We ran DFT-r2SCAN on CuO8TbW2 in P-1, #2 and found that its formation energy from the elements is -2.47 eV per atom.
When CsBeScTe3 in Cmcm is calculated with r²SCAN+rVV10, the distance between the nearest beryllium and tellurium atoms is 2.46 angstrom, the distance between the nearest scandium and tellurium atoms is 2.91 angstrom and the distance between the nearest cesium and tellurium atoms is 3.79 angstrom.
When Ca2La3 in R-3m, #166 is calculated with DFT-r2SCAN, the ħω_p (intraband, unscreened) is 2.50 eV, the energy of the lowest-lying plasmon is 9.18 eV, the localized surface plasmon resonance quality factor −ε_1/ε_2 at 633 nm is 0.70, the solar energy absorption of an opaque layer is 34 %, the VLT (10 nm film) is 31 % and the hyperbolic spectral bandwidth Δ(ħω) is 0.00 eV.
We ran DFT-r2SCAN on CaPt5Ge2 in Immm and found that its volume per atom is 17.3 A^3/atom.
When FeZn in P4/mmm is calculated with DFT-r2SCAN, the bulk modulus B_0 is 139 GPa.
When BiBr6Li2Na in R3, #146 is calculated with r²SCAN shifted to the HSE06 gap + spin-orbit coupling, the ordinary index n_o at 589 nm (E ⊥ c) is 2.22 and the refractive index along the c axis at 589 nm is 2.18.
We ran DFT-r2SCAN on ordered HfRhCuIn0.5Al0.5 in P-4m2, #115 and found that its N_5d(E_F) of Hf in states/(eV·Hf atom) is 0.94, its N_4d(E_F) of Rh in states/(eV·Rh atom) is 0.45, its N_3d(E_F) of Cu in states/(eV·Cu atom) is 0.21, its N_5s(E_F) of In in states/(eV·In atom) is 0.023, its N_5p(E_F) of In in states/(eV·In atom) is 0.40 and its N_3p(E_F) of Al in states/(eV·Al atom) is 0.42.
We ran r²SCAN+U on CaNiF5 in P21/c and found that its DOS effective mass m_d* of the conduction band is 12 m_e, its effective conduction band density of states (300 K) is 9.9e+20 cm⁻³, its separation between the lowest conduction band and the next one of the same spin is 0.04 eV, its hole effective mass m_h* is 3.6 m_e, its hole DOS mass m_dh is 9.6 m_e and its hole effective density of states (Nv) at 300 K is 7.5e+20 cm⁻³.
We ran DFT-r2SCAN on PtAu3Ga2 in Cmc21 and found that its number of 4p electrons per gallium atom in filled states is 2.3 and its barycentre of the filled part of the Ga 4p band referenced to the Fermi energy is -4.20 eV.
We ran r²SCAN+rVV10 on P5Sr8Te in I-4, #82 and found that its bulk modulus B_0 is 43 GPa.
When Al5Au3Y2 in Cmc21, #36 is calculated with DFT-r2SCAN, the average partial charge on yttrium by Bader partitioning is 1.65 e, the average partial charge on gold by Bader partitioning is -3.26 e and the average partial charge on aluminum by Bader partitioning is 1.29 e.
When CoFeMg14O16 in P4/mmm, #123 is calculated with r²SCAN+U, the V_zz at the Co nucleus is 10.8 ×10²¹ V/m², the asymmetry parameter of the electric field gradient at Co is 0.07, the absolute value of eQV_zz/h at the cobalt nucleus is 109 MHz, the maximum cobalt nuclear quadrupole resonance (NQR) frequency is 23.4 MHz, the V_zz at the Fe nucleus is 18.9 ×10²¹ V/m² and the asymmetry parameter of the electric field gradient at Fe is 0.00.